DFT results

PET-MAD-S 1.6 (machine-learned potential) predicts that cubic Ba2AgSb (Fm-3m) has a formation energy from the elements of -0.89 eV atom⁻¹.

SevenNet-l3i5 (machine-learned potential) gives Al8As7Sb (C2) a formation energy from the elements of -0.45 eV atom⁻¹.

PW91 predicts that monoclinic BaZnOSe (Pm) (remark: doubtful: it includes the strain energy of another functional's geometry) has a formation energy from the elements of -1.76 eV atom⁻¹.

DFT-r2SCAN gives trigonal Ti3Ta3Ru4Cu2 (P-3m1) (remark: doubtful: it includes the strain energy of another functional's geometry) a formation energy from the elements of -0.41 eV atom⁻¹.

DFT-PBEsol predicts that HfVO4 (P21/c) has a formation energy from the elements of -2.90 eV atom⁻¹.

DFT-PBE gives rhombohedral ordered PbS0.8Se0.2 (R-3m) (remark: doubtful: it includes the strain energy of another functional's geometry) a formation energy from the elements of -0.55 eV atom⁻¹.

DFT-PBEsol predicts that orthorhombic HfTaSi (Amm2) (remark: doubtful: it includes the strain energy of another functional's geometry) has a formation energy from the elements of -0.37 eV atom⁻¹.

In experiments on CoSi (P213), the formation enthalpy is -24 kcal/mol (FeSi type). SevenNet-l3i5 (machine-learned potential) gives B20 cobalt monosilicide (P2_13) a formation energy from the elements of -0.63 eV atom⁻¹.